Simulation summary

Zn2W3O8 (P63mc), start: r²SCAN by G0W0@r2SCAN → least direct gap by G0W0 from r2SCAN 3.27 eV, excess of the least direct gap over the band gap by G0W0 from r2SCAN 0.07 eV